Computed values

DFT-HSE06 run on diamond (carbon), substitutional sulfur (SC), charge +1, spin 1/2, about C3v symmetry, nucleus: C with 4 C at 1.53 to 1.56 Å, 2.45 Å from the atom with the most spin, mean of 3 alike finished: isotropic ¹³C hyperfine coupling a = 39.3 MHz, axial ¹³C hyperfine coupling b (A∥ = a + 2b) = 1.16 MHz, net spin on the atom (in its Voronoi cell) = 0.027 electrons, net s spin on the atom (in its PAW sphere) = 0.005 electrons, net p spin on the atom (in its PAW sphere) = 0.002 electrons
r2SCAN on HSE06 geometries run on 3C-SiC in F-43m, P on Si's site next to a vacancy of C, 3C polytype, charge +2, spin 1/2, about C3v symmetry, nucleus: C with 1 P at 1.82 Å and 3 Si at 1.91 Å, 1.82 Å from the atom with the most spin, mean of 3 alike (remark: in a test radical the isotropic part was over 25% off the all-electron value) finished: isotropic ¹³C hyperfine coupling a = 20.1 MHz, axial ¹³C hyperfine coupling b (A∥ = a + 2b) = 5.71 MHz